Crystal  Space group  System  Functional  Substitution energy [eV]
Pb2HfSnO6  R3  Ga substituting for Pb (site 1 of 2), 1 in 6  DFT-PBEsol  1.17
SrAg2Al3  P6/mmm  Cu substituting for Ag, 1 in 12  DFT-HSE06  0.00